First-principles data

* LiSc2Pt [Fm-3m]: r²SCAN formation energy -0.78 eV/atom
* Ag4MoO4 [F-43m]: r²SCAN formation energy -0.94 eV/atom